Simulation summary

We ran HISS on P_Si-V_N in beta-Si3N4 (3-fold Si-coordinated N site, mean distance 1.74 Å, total magnetic moment 0 μB for q = +2 and 1 μB for q = +1) (remark: one charge is never the lowest (negative U); one vibration describes it poorly; such barriers missed their lab check, and real ones can be far lower) and found that its classical capture barrier from the configuration-coordinate curves (hole capture at charge +1) is 0.07 eV.